Simulation summary

With ωB97M-V//r2SCAN+rVV10, we obtain for the reaction RuCp2 → Ru(C5H5)* + C5H5* (RuCp2 = bis(cyclopentadienyl)ruthenium) on HfO2 (amorphous, bare surface) (1.19 nm² periodic slab model) (remark: not checked against measurements; one patch of a glass that a learned potential made) a reaction energy with the products still adsorbed, referenced to the separated reactants of -0.92 eV.